Computed values

When a chalcopyrite MgGeP2(110) slab (6.2 Å thick) is calculated with SCAN, the ionization potential is 5.52 eV. When the (001) surface of Ti2Ag (space group I4/mmm) (5.9 Å film) is calculated with LDA, the density of states within about 0.2 eV of the Fermi level is 2.096 states/eV per atom. We ran r²SCAN on SnZrGe2O8 (space group P-1) and found that its calculated band gap is 3.37 eV. We ran HSE06 on TiSiC2 (space group P3m1) ((0001) biaxial strain ε_∥ = +2%, ordered-cell indexing) and found that its calculated widest gap near the Fermi level is 2.057 eV and its calculated gap between filled and empty levels is 2.057 eV. We ran LDA on a NiCdO2(11-20) slab (space group P3m1) (4.9 Å thick) and found that its work function is 4.85 eV. When B_{i}^{0} in Ba3N (space group P-31m) (24-atom simulation cell) is calculated with r²SCAN, the density of states within about 0.4 eV of the Fermi level is 0.825 states/eV per atom. We ran GGA-PBEsol on the (111) surface of Ba2Si (space group Fm-3m) (13.9 Å film) and found that its electron affinity is 1.82 eV. We ran GGA-PBE on a rutile-type WO2(100) slab (10.0 Å thick) and found that its surface energy is 1.49 J/m².